Simulation summary

We ran PBEsol on Sc₃In₄Si₂ in P-62m (remark: without LO-TO splitting) and found that its highest zone-center phonon frequency is 288 cm⁻¹.